First-principles data

Y3Al2Ge4 (space group P-1) | r²SCAN | mean interband ε″ (800–2500 nm) 36
CH₆CdCl₃N₃ (space group No. 62) | r²SCAN+rVV10 | electric field gradient Vzz at Cd 1.91 ×10²¹ V/m² | Cd quadrupolar asymmetry parameter ηQ 0.65 | electric field gradient Vzz at C 2.73 ×10²¹ V/m² | C quadrupolar asymmetry parameter ηQ 0.01
BaSe₄Y₂ (space group No. 62) | r²SCAN+rVV10 | shear modulus 30.1 GPa | Young's modulus E 76.6 GPa | Poisson's coefficient ν 0.27 | calculated density 5.21 g/cm^3 | bulk modulus B 56.2 GPa | Ranganathan–Ostoja-Starzewski anisotropy index 0.11; vs experiment: density = 5.17 g/cm³ (CaFe2O4 type, X-ray)
CsO₈P₂Pu (space group No. 147) | r²SCAN+U | mean Bader charge on cesium atoms 0.93 e | mean Bader charge on plutonium atoms 2.81 e | mean Bader charge on phosphorus atoms 3.86 e | mean Bader charge on oxygen atoms -1.43 e
CaPt₃Si₂ (space group No. 12) | r²SCAN | E_f -0.95 eV per atom
CrFe3P4 (space group Pm) | HSE06 | computed energy gap 0.00 eV
Br₈Li₂PaSr (space group No. 2) | r²SCAN+rVV10 | E(VB) − E(VB−1) in the spin channel of the valence-band maximum 1.98 eV | energy separation between the spin-up and spin-down valence-band maxima 1.97 eV
AsPb₃Zr₅ (space group No. 193) | r²SCAN | ε2 at 0.5 eV excluding the intraband (Drude) term 31 | ε2 at 0.75 eV excluding the intraband (Drude) term 32 | ε2 at 1 eV excluding the intraband (Drude) term 30 | ε2 at 1.25 eV excluding the intraband (Drude) term 22 | ε2 at 1.5 eV excluding the intraband (Drude) term 23 | ε2 at 2 eV excluding the intraband (Drude) term 20
Rh₂Te₂Y₅ (space group No. 64) | r²SCAN+rVV10 | volume 25.8 Å³ per atom
I₆SnTh (space group No. 163) | HSE06 | computed Eg^dir 2.64 eV | computed band gap including spin-orbit coupling 2.22 eV | computed SOC-corrected minimum direct gap 2.46 eV
Cl₆Cs₂HgMo (space group No. 166) | r²SCAN+U+rVV10 | average Bader volume per Cs atom 39.6 Å³ | average Bader volume per Hg atom 25.4 Å³ | average Bader volume per Mo atom 14.0 Å³ | average Bader volume per Cl atom 31.2 Å³
Al₃Ge₂Hf₃Pt (space group No. 189) | r²SCAN | n(Hf 5d) per atom summed over filled states 3.2 | EF-referenced center of mass of the occupied Hf 5d partial DOS -2.76 eV | n(Pt 5d) per atom summed over filled states 8.9 | EF-referenced center of mass of the occupied Pt 5d partial DOS -5.07 eV | n(Al 3p) per atom summed over filled states 2.2 | EF-referenced center of mass of the occupied Al 3p partial DOS -4.43 eV
In₂MgSn₅ (space group No. 44) | r²SCAN | ε2 at 0.5 eV excluding the intraband (Drude) term 250 | ε2 at 0.75 eV excluding the intraband (Drude) term 119 | ε2 at 1 eV excluding the intraband (Drude) term 74 | ε2 at 1.25 eV excluding the intraband (Drude) term 59 | ε2 at 1.5 eV excluding the intraband (Drude) term 42 | ε2 at 2 eV excluding the intraband (Drude) term 21
FrIrO₃ (space group No. 194) | r²SCAN | plasma energy ħω_p 2.62 eV | square root of the mean-square Fermi velocity 3.26 ×10⁵ m/s | interconnect figure of merit ρλ 23.6 ×10⁻¹⁶ Ω m² | minimum unscreened plasma frequency 0.41 eV | maximum Drude plasma frequency 4.51 eV | product of bulk resistivity and mean free path (ρ0λ) along the optimal axis 8.03 ×10⁻¹⁶ Ω m²
Hf₅Nb (space group No. 189) | r²SCAN | electric field gradient Vzz at Nb 2.85 ×10²¹ V/m² | Nb quadrupolar asymmetry parameter ηQ 0.00 | modulus of the niobium nuclear quadrupole coupling e²Qq/h 22.1 MHz | Nb NQR frequency ν_NQR (highest line) 3.68 MHz
La₂Si₃Zn (space group No. 69) | r²SCAN | stiffness matrix element C44 71.1 GPa | stiffness matrix element C55 69.8 GPa | stiffness matrix element C66 70.4 GPa
ErLaS₃ (space group No. 11) | r²SCAN | bulk modulus divided by modulus of rigidity 2.07 | longitudinal wave velocity 4.81 km/s | S-wave velocity VS 2.60 km/s | average acoustic velocity 2.90 km/s | Debye temp. 302 K | minimum phonon thermal conductivity 0.68 W/mK
Ge₂HoNi (space group No. 63) | r²SCAN | Ni–Ge nearest-neighbor distance 2.27 Å | Ho–Ge nearest-neighbor distance 3.09 Å
CaIn₆Pd₄ (space group No. 121) | r²SCAN | ε2 at 0.5 eV excluding the intraband (Drude) term 61 | ε2 at 0.75 eV excluding the intraband (Drude) term 29 | ε2 at 1 eV excluding the intraband (Drude) term 19 | ε2 at 1.25 eV excluding the intraband (Drude) term 33 | ε2 at 1.5 eV excluding the intraband (Drude) term 24 | ε2 at 2 eV excluding the intraband (Drude) term 20
Ag₃RbTe₂ (space group No. 12) | HSE06 | computed energy gap 0.96 eV
MgNiO₃ (space group No. 62) | r²SCAN+U | hole effective mass along the b axis 1.4 m_e | hole effective mass along the a axis 7.4 m_e | effective hole mass along the crystallographic c axis 10 m_e
Ag₃In₈Y₃ (space group No. 71) | r²SCAN | ε2 at 0.5 eV excluding the intraband (Drude) term 66 | ε2 at 0.75 eV excluding the intraband (Drude) term 48 | ε2 at 1 eV excluding the intraband (Drude) term 44 | ε2 at 1.25 eV excluding the intraband (Drude) term 38 | ε2 at 1.5 eV excluding the intraband (Drude) term 37 | ε2 at 2 eV excluding the intraband (Drude) term 27
C₃₈H₂₀F₁₂N₄O₄Pd₂ (space group No. 2) | r²SCAN+rVV10 | average Bader volume per N atom 12.1 Å³ | average Bader volume per H atom 6.3 Å³ | average Bader volume per Pd atom 18.0 Å³ | average Bader volume per C atom 9.3 Å³ | average Bader volume per O atom 14.3 Å³ | average Bader volume per F atom 15.3 Å³
CeO₂PmTe (space group No. 107) | r²SCAN shifted to the HSE06 gap | RI at 589 nm (polarization ⊥ c) 2.45 | index of refraction along c at a wavelength of 589 nm 2.32